| formula | space group | functional | result |
|---|---|---|---|
| Ti$_{3}$NbSn$_{2}$ | P$\bar{3}$m1, trigonal | r²SCAN | calculated electronic band gap E$_{g}$ with SOC included 0.00 eV |
| C16H12N4O4Zn | C2/c | r²SCAN+rVV10 | Pugh ratio (K/G) 3.03; speed of longitudinal sound waves 4.60 km/s; speed of sound (transverse waves) 2.20 km/s; v$_{m}$ 2.48 km/s; θ$_{Debye}$ 343 K; minimum lattice thermal conductivity 1.1 W m⁻¹ K⁻¹ |
| BaNi$_{5}$ | P6/mmm, hexagonal | r²SCAN | density of states at the Fermi level 0.83 per eV per atom |
| Sc$_{6}$Ru$_{7}$Ga$_{16}$ | Fm$\bar{3}$m, cubic | r²SCAN | N_3d(E$_{F}$) of Sc in states/(eV·Sc atom) 0.63; N_4d(E$_{F}$) of Ru in states/(eV·Ru atom) 0.71; N_4s(E$_{F}$) of Ga in states/(eV·Ga atom) 0.054; N_4p(E$_{F}$) of Ga in states/(eV·Ga atom) 0.22 |
| Pu$_{3}$MgAu$_{4}$ | Pmmm, orthorhombic | r²SCAN | mean net atomic charge of Pu from Bader analysis 1.16 e; mean net atomic charge of Mg from Bader analysis 1.59 e; mean net atomic charge of Au from Bader analysis -1.26 e |
| NaGdAs$_{2}$O$_{7}$ | C2, monoclinic | r²SCAN | hole effective mass m$_{h}$* at 17° from the (001) normal 4.0 m_e; hole effective mass along b 5.5 m_e; effective mass of holes at 17° to the a-axis 8.5 m_e |
| EuBrCl | Pnma, orthorhombic | r²SCAN+rVV10 | electron m* (∥ a) 0.58 m_e; m$_{e}$*[010] 0.63 m_e; m$_{e}$*[001] 0.64 m_e |
| FrTlBr2 | R-3m | r²SCAN+rVV10 | m$_{e}$* in the ab plane 0.40 m_e; m$_{e}$*[001] 0.56 m_e |
| Sc$_{2}$Ti$_{2}$O$_{5}$S$_{2}$ | I4/mmm, tetragonal | r²SCAN | S 3p electron count per atom (filled states) 4.8; DOS-weighted average of E − E$_{VBM}$ over occupied S 3p states -2.12 eV |
| C$_{18}$H$_{16}$Br$_{2}$N$_{4}$ | P2$_{1}$/c, monoclinic | r²SCAN+rVV10 | electron DOS effective mass 4.2 m_e; N$_{c}$ at 300 K 2.1e+20 cm⁻³; energy of the next conduction band above the lowest one 0.00 eV; hole effective mass 4.0 m_e; valence-band density-of-states effective mass 3.7 m_e; N$_{V}$ (300 K) 1.8e+20 cm⁻³ |
| ordered BaCuSb$_{0.5}$P$_{0.5}$ | P$\bar{6}$m2, hexagonal | HSE | calculated E$_{gap}$ 0.0 eV |
| Pt$_{9}$ZnSb$_{2}$ | P4/mmm, tetragonal | r²SCAN | avg. Bader vol. (Pt) 16.9 Å3; avg. Bader vol. (Zn) 10.1 Å3; avg. Bader vol. (Sb) 14.8 Å3 |
| Zr$_{2}$MoPd | P4/mmm, tetragonal | r²SCAN | ε″ (interband, 0.5 eV) 70; ε″ (interband, 0.75 eV) 56; ε″ (interband, 1 eV) 38; ε″ (interband, 1.25 eV) 30; ε″ (interband, 1.5 eV) 27; ε″ (interband, 2 eV) 25 |
| La$_{3}$TiO$_{6}$ | Cmc2$_{1}$, orthorhombic | r²SCAN+U shifted to the HSE06 gap | calculated E$_{onset}$ − E$_{g}$ 0.12 eV; energy at which direct absorption first reaches 10 per micrometre 5.73 eV; direct optical absorption coefficient α at λ = 589 nm 6.2 per μm; ideal solar cell efficiency η (thickness L = 0.5 μm, direct absorption) 22.0 % |
| CuCrF$_{5}$ | C2/m, monoclinic | r²SCAN+U | enthalpy of formation -2.5 eV atom⁻¹ |
| Zr3Ti3NiSb2 | P-62m | r²SCAN | mean net atomic charge of Zr from Bader analysis 1.11 e; mean net atomic charge of Ti from Bader analysis 0.94 e; mean net atomic charge of Ni from Bader analysis -2.35 e; mean net atomic charge of Sb from Bader analysis -1.89 e |
| Na$_{2}$CuPd$_{2}$O$_{6}$ | C2/m, monoclinic | r²SCAN+U | avg. Bader vol. (Na) 8.1 Å3; avg. Bader vol. (Cu) 9.2 Å3; avg. Bader vol. (Pd) 11.2 Å3; avg. Bader vol. (O) 13.4 Å3 |
| BaAg$_{2}$SnTe$_{4}$ | I222, orthorhombic | r²SCAN+rVV10 | CIELAB lightness 67; color coordinate a* -6; yellowness (b*) 4; C* (CIELAB color) 7 |
| Ca$_{2}$Pd$_{3}$Ga$_{4}$Al | P$\bar{4}$m2, tetragonal | r²SCAN | resistivity–mean free path product along the worst axis 30.5 ×10⁻¹⁶ Ω m² |
| Nb$_{2}$PtAu | I4/mmm, tetragonal | r²SCAN | electric field gradient (EFG) V$_{zz}$ at niobium nuclei 2.07 ×10²¹ V/m²; asymmetry parameter η of the Nb EFG tensor 0.00; magnitude of e²qQ/h at the Nb site 16.0 MHz; highest pure quadrupole resonance frequency of niobium 2.67 MHz |
| lanthanum pentaphosphide | P2$_{1}$/m, monoclinic | r²SCAN | La 5d electron count per atom (filled states) 1.9; DOS-weighted average of E − E$_{VBM}$ over occupied La 5d states -3.19 eV; La 4f electron count per atom (filled states) 0.2; DOS-weighted average of E − E$_{VBM}$ over occupied La 4f states -1.99 eV; P 3p electron count per atom (filled states) 3.5; DOS-weighted average of E − E$_{VBM}$ over occupied P 3p states -4.03 eV |
| Zr$_{3}$Zn$_{5}$ | Amm2, orthorhombic | r²SCAN | Drude plasma energy ħΩ_p 3.21 eV; rms band velocity at the Fermi level 3.74 ×10⁵ m/s; figure of merit ρ$_{0λ}$ 19.4 ×10⁻¹⁶ Ω m²; minimum plasma energy ħω_p 2.89 eV; ħω_p (max) 3.64 eV; ρλ product along the best axis 15.1 ×10⁻¹⁶ Ω m² |
| KYTi$_{2}$O$_{6}$ | C2/c, monoclinic | r²SCAN | volume 15 Å3/atom |
| Rb$_{2}$Cu$_{2}$PaSe$_{4}$ | C2/m, monoclinic | r²SCAN+rVV10 | abs(m$_{spin}$) on Pa (SOC) 0.89 Bohr magnetons |